First-principles data

r²SCAN molecular dynamics gives the recoil ejection of OH from the surface of rearranged form of amorphous InGaZnO4 with OH (one run with OH recoiling as a unit at an initial 5.413 eV along the outward normal, bound to the surface by 1 O–Ga bond, its O starting 1.33 Å below the uppermost atom, 1.16 nm² supercell at 0 K) (remark: a learned potential made the glass) a kinetic energy of the OH centre-of-mass motion normal to the surface after 7.06 fs of 4.51 eV, a kinetic energy of the OH centre-of-mass motion normal to the surface after 15.08 fs of 3.05 eV, a kinetic energy of the OH centre-of-mass motion normal to the surface after 24.05 fs of 1.93 eV, a kinetic energy of the OH centre-of-mass motion normal to the surface after 36.05 fs of 1.19 eV, a kinetic energy of the OH centre-of-mass motion normal to the surface after 51.05 fs of 0.78 eV and a kinetic energy of the OH centre-of-mass motion normal to the surface after 69.05 fs of 0.55 eV.